free pair of neutral titanium and iodine atoms, lowest electronic state found, unrestricted calculation
functional: scalar-relativistic ωB97M-V
remark: unlike r2SCAN's
2M_S at R = 1 Å: 1
2M_S at R = 1.3 Å: 3
2M_S at R = 1.5 Å: 1
2M_S at R = 2 Å: 1
2M_S at R = 2.2 Å: 1

the reaction CH3C(O)2CHC(CH2)O* → CH3C(O)2CC(CH2)O* + H* on Rh(211)
functional: RPBE//rev-vdW-DF2
E_a from the adsorbed reactant: 0.78 eV

unsupported 6-cation-layer (100) slab cleaved from ferroelectric o-ZrO2 (Pca21), 26 Å² surface cell with 1 O chemisorbed on each side in a peroxide configuration, polar along [001]
functional: r²SCAN+rVV10
remark: not checked against measurements; it may have no barrier to the lower form; only metastable
deviation of the cation interplanar spacing d_1,2 from its bulk value (planes indexed from the surface, averaged over the two film surfaces): 0.2 %
deviation of the cation interplanar spacing d_2,3 from its bulk value (planes indexed from the surface, averaged over the two film surfaces): 0.7 %
deviation of the cation interplanar spacing d_3,4 from its bulk value (planes indexed from the surface, averaged over the two film surfaces): 0.5 %

δ-Ni2Si(100) slab in which one Si atom 0.6 Å below the Ni-terminated surface is replaced by Pt, lattice constants ordered b < a < c
functional: r²SCAN+rVV10 on rescaled rev-vdW-DF2 geometries
remark: the same calculation in rev-vdW-DF2 missed its lab check on pure metals; the clean slab may be magnetic
Pt-for-Si substitution energy vs. solid platinum and silicon: 2.14 eV

gas-phase dissociation Ru(cod)(CO)2 → Ru(cod)(CO) + CO, cod: 1,5-cyclooctadiene
functional: ωB97M-V//ωB97X-D3(BJ)
remark: not checked against measurements
bond dissociation energy D_0: 1.69 eV

molybdenum [Im-3m, cubic], randomly placed interstitial C atoms, c = 3.0/100 per lattice site, no phonons, direction-averaged
functional: LDA + Kubo-Greenwood on PBEsol geometries
remark: not checked against measurements
ρ_0: 17.3 uOhm cm
ρ_res/c (c = defect concentration): 5.8 μΩ cm per % of sites

clean (100) surface of TiN, reaction MoCp2H2 → C10H11Mo* + H* (by C-H scission, with the H going to the surface's N; MoCp2H2 = bis(cyclopentadienyl)dihydridomolybdenum), A = 1.16 nm², P = 10 Pa
functional: transition-state theory on optB88-vdW//r²SCAN+rVV10
remark: r2SCAN+rVV10 missed its lab check on sticking probabilities; a higher saddle may lie on the way; crowded by its periodic images; the adsorbed molecule has a nearly broken bond; the product can fall back, so it assumes a further step that takes 1 s; with estimated vibrations
lg(r_net / s⁻¹) per site, competing pathways excluded, T = 150 °C: -12.9
lg(r_net / s⁻¹) per site, competing pathways excluded, T = 250 °C: -10.3
lg(r_net / s⁻¹) per site, competing pathways excluded, T = 350 °C: -8.5
lg(r_net / s⁻¹) per site, competing pathways excluded, T = 450 °C: -7.4

w-Al0.67Sc0.33N with 12.5% Ge and 4.17% compensating vacancies on the cation sublattice, σ = 0, single SQS configuration, Al24Sc16Ge6N48
functional: r²SCAN+rVV10
remark: this method missed its lab check
ε_∞,⊥: 5.14
electronic dielectric constant along [0001]: 5.35

a-InGaZnO (In:Ga:Zn = 1:1:2), In atom (bonded to 6 O at 2.06 to 2.44 Å), sample 4, generated by quenching, no defect introduced
functional: r²SCAN with semicore states
remark: such values missed their lab check, which had only other elements; a learned potential made the glass
QCC C_Q for In-115: 231 MHz

N-doped (20-21)[1-210] symmetric tilt GB in hcp Ru, Γ = 1/0.72 atoms/nm²
functional: PBEsol
remark: only its sign in r2SCAN was checked against measurements
ΔW_sep per solute atom (Rice-Wang), solute at the most stable site of either fracture surface, negative for embrittlement: -1.60 eV

cleavage of hydrogen from surface-bound CH2C, with CHC and H both staying adsorbed, on θ-CuAl2(001) terminated by aluminum
functional: rev-vdW-DF2
C–H distance in the transition state, breaking bond: 1.79 angstrom
modulus of the imaginary harmonic frequency of the transition structure on a rigid slab: 662 cm^-1
transition-state net Bader charge of the adsorbate: -2.51 e
ZPE difference between transition state and initial state: -0.19 eV

gaseous BH3
functional: PBE0-D3(BJ)
molecular dipole moment: 0.00 D
highest occupied molecular orbital (HOMO) level: -9.92 eV
theoretical HOMO/LUMO gap, ΔE(H-L): 7.95 eV
zero-point energy, E_ZPE: 68.7 kJ/mol
standard molar entropy at 298 K: 188 J/(mol K)

aqueous cleavage of the Si-O bond of Si(CH2NH2)(OH)2-OSiH3 (a cluster model of a low-k film or a silane's monolayer) by HF with H3O⁺, associative route in 1 M pre-associated etchant with 3 extra explicit solvent waters
functional: ωB97M-V/C-PCM//B3LYP-D4
remark: this method missed its lab check; in ωB97M-V/SMD it lies below a neighboring minimum, so is no barrier from that side
relative Gibbs energy of TS2 (hydrogen transfer, 25 °C, separated reactants as zero): -87.1 kJ/mol

amorphous HfO2 surface with an OH density of 6.7 nm⁻², bis(ethylcyclopentadienyl)ruthenium adsorbed on a full inhibitor layer of trimethoxy(propyl)silane (bound by Si(nPr)(OMe)3 + H* → SiC5H13O2* + CH4O; 2.5 per nm²), less one molecule per cell,, 1.19 nm² supercell
functional: transition-state theory on optB88-vdW//r²SCAN+rVV10
remark: not checked against measurements; one patch of a glass that a learned potential made; with estimated vibrations
Arrhenius E_a for molecular desorption at 250 °C: 1.15 eV
log10 of the rate coefficient for molecular desorption in s⁻¹ at 150 °C: 4.5
log10 of the rate coefficient for molecular desorption in s⁻¹ at 250 °C: 7.1
log10 of the rate coefficient for molecular desorption in s⁻¹ at 350 °C: 8.9

gas-phase dissociative electron attachment e⁻ + EtCOMe → CH3C(O)CH2⁻ + CH3, parent molecule: 2-butanone
functional: PBE0-D3(BJ)//ωB97X-D3(BJ)
remark: not checked against measurements
0 K thermochemical threshold energy: 1.87 eV

Zr(NMe2)4 adsorbed on amorphous InGaZnO4 with 6.9 OH per nm², molecularly adsorbed at 0.86 per nm²
functional: rev-vdW-DF2//r²SCAN+rVV10
remark: not checked against measurements; one small patch, and a learned potential made the glass; the surface is metastable, as it has a lower form; at best metastable, as a reacted form is lower in r2SCAN+rVV10
E_ad (negative values indicate attraction to the surface): -2.33 eV

single ruthenium atom on the (10-10) face of cobalt
functional: transition-state theory on RPBE
remark: the same calculation in r2SCAN+rVV10 missed its lab check on barriers; the prefactor is assumed, and may be tenfold off
exchange rate per path with a surface atom at 25 °C: 0.00013 s⁻¹
exchange rate per path with a surface atom at 100 °C: 0.24 s⁻¹
exchange rate per path with a surface atom at 250 °C: 1300 s⁻¹
exchange rate per path with a surface atom at 400 °C: 160000 s⁻¹

adsorbate-free Ir(111), surface Ir atom (bonded to 9 Ir, and to Cl of the adsorbate; level with the adsorbate-free surface's top heavy atom; one of 2 alike) beside intact adsorbed BCl3, adsorbed at an areal density of 0.98/nm²
functional: r²SCAN on r²SCAN+rVV10 geometries
remark: at best metastable, as a reacted form is lower
ground-state QTAIM charge of Ir: 0.08 e
q_Bader(Ir) with the core hole (hole charge included): -0.08 e

amorphous In-Ga-Zn oxide (In:Ga:Zn = 4:2:3), O atom (of a hydroxyl; neighbours Zn at 2.02 Å (which has 4 O), In at 2.29 Å (6 O), Zn at 2.32 Å (5 O); H at 0.970 Å; 0.97 Å from the defect) at interstitial H (charge +1; as a hydroxyl; nearest metals Zn at 2.3 Å, Zn at 2.6 Å, Zn at 2.7 Å, In at 2.8 Å and In at 2.8 Å)
functional: HSE06 ΔSCF on r²SCAN geometries
remark: a learned potential made the glass; without the cell's charged background, about 0.2 eV higher per unit of positive charge
core-electron binding energy shift ΔCEBE of O 1s from the O mean in the defect-free film: 1.76 eV

α-cristobalite SiO2(101) with a single-silanol density of 4.9 nm⁻², band of the N-C stretch of CH2 bonded to C and N (mixed with the rock of CH3 bonded to C; the lower in wavenumber of 2 such; one mode per cell) at the reacting site after the step O-H* + Hf(NEtMe)4 → O-Hf(NEtMe)3* + HNEtMe, cell area 1.6 nm²
functional: r²SCAN+rVV10
remark: not checked against measurements; the product may have lower forms
IR band intensity per simulation cell (electric field along the surface normal): 12 km/mol

LuSi [Cmcm], jump of one host Lu atom into a neighboring Lu vacancy, 3.58 Å jump with fractional vector -0.5, 0.22, -0.5
functional: RPBE
remark: not checked against measurements
migration barrier: 2.10 eV

the transition state of the gas-phase ligand exchange Ir(EtCp)(chd) + Al(CH3)3 → Ir(CH3)(chd) + Al(EtCp)(CH3)2, singlet path, step 2 of 2; chd: 1,3-cyclohexadiene
functional: ωB97X-D3(BJ)
length of the Ir–C bond that is cleaved in the reaction: 3.05 angstrom
iridium-carbon bond order from Mayer analysis for the bond that the reaction breaks: 0.08
length of the Al–C bond that is cleaved in the reaction: 2.28 angstrom
aluminum-carbon bond order from Mayer analysis for the bond that the reaction breaks: 0.65
r(Ir–C) for the bond made in the reaction: 2.20 angstrom
Mayer bond order (MBO) of the Ir–C bond created during the reaction: 0.48

2H-WS2 [P63/mmc], Sn on W's site
functional: r²SCAN+rVV10 with HSE06 band edges
zero-phonon energy for hole capture at a centre of charge -2: 1.07 eV
lattice reorganization energy λ (h⁺ capture, initial q = -2): 0.04 eV
luminescence band width at 300 K for capture of a hole by the defect with charge -2: 0.11 eV

nickel monoaluminide [Pm-3m, cubic], uniaxial tension along [111] superimposed on a constant hydrostatic pressure of 8 GPa, other stress components relaxed, stress and strain relative to the hydrostatic state
functional: r2SCAN
remark: past the first instability in r2SCAN
tensile Cauchy stress σ at a strain of 15%: 28.4 GPa
tensile Cauchy stress σ at a strain of 17.5%: 29.6 GPa
tensile Cauchy stress σ at a strain of 20%: 30.4 GPa
tensile Cauchy stress σ at a strain of 22.5%: 30.9 GPa
tensile Cauchy stress σ at a strain of 25%: 31.1 GPa
tensile Cauchy stress σ at a strain of 27.5%: 31.0 GPa

gas-phase dissociation HfCl3(NEtMe)⁺ → HfCl3⁺ + NEtMe
functional: ωB97M-V//ωB97X-D3(BJ)
remark: not checked against measurements
fragmentation energy at 0 K: 3.55 eV

free pair of neutral rubidium and platinum atoms, lowest-energy electronic solution found, vs. two non-interacting atoms
functional: scalar-relativistic Hartree-Fock
remark: not checked against measurements
energy relative to the separated atoms at R = 0.35 Å: 9816.5 eV
energy relative to the separated atoms at R = 0.4 Å: 6767.7 eV
energy relative to the separated atoms at R = 0.45 Å: 4768.0 eV
energy relative to the separated atoms at R = 0.5 Å: 3382.8 eV
energy relative to the separated atoms at R = 0.6 Å: 1801.3 eV
energy relative to the separated atoms at R = 0.7 Å: 1042.4 eV

gas-phase reaction AlHBr2 → AlBr + HBr
functional: PBE0-D3(BJ)
remark: the same calculation in ωB97M-V missed its lab check
reaction enthalpy at 298 K: 212.0 kJ/mol
reaction entropy at 298 K and 1 bar: 127 J/(mol K)

Ni in place of one Pt atom in the top plane of the Pt(111) surface
functional: r²SCAN+rVV10 on rescaled rev-vdW-DF2 geometries
remark: the same calculation in rev-vdW-DF2 missed its lab check on pure metals
energy change on replacing one Pt with Ni (solid Pt and ferromagnetic solid Ni reservoirs): 0.41 eV

indium zinc oxide (amorphous, 1 In per 5 Zn), O atom (bonded to 1 In and 3 Zn at 1.97 to 2.15 Å), sample 2, generated by quenching, no defect introduced
functional: HSE06 on r²SCAN geometries
remark: such values missed their lab check; a learned potential made the glass
NQCC C_Q for ¹⁷O: 2.83 MHz

gas-phase reaction B(OEt)3 + HF → BF(OEt)2 + EtOH
functional: CCSD(T)//PBE0-D3(BJ)
remark: not checked against measurements; the barrier from the reactants' complex may be much higher
Δ‡H (one step, 298 K, from separated reactants): 74.6 kJ/mol

gas-phase reaction Sn(OEt)2 → SnH(OEt) + MeCHO
functional: r²SCAN-D4//PBE0-D3(BJ)
remark: not checked against measurements; the saddle lies below the separated products
enthalpy of activation, ΔH‡, at T = 298 K for one step: 112.9 kJ/mol

bcc-W(110)/W5Si3/bcc-W(110) with a roughly 10 Å melt-quenched W5Si3 layer, energetically most favorable of 3 small supercell samples, bottom-to-top layer order, in-plane alignment with close-packed rows parallel
functional: LAK + Landauer transport
remark: the same calculation in r2SCAN missed its lab check on sharp joins of pure metals; a learned potential made the glass; the film has at least partly crystallized
resistance–area product (RA): 3.53 fΩ m²
electron reflection coefficient R (mean): 71.2 %
area-normalized Landauer conductance: 0.2015 ×10¹⁵ S/m²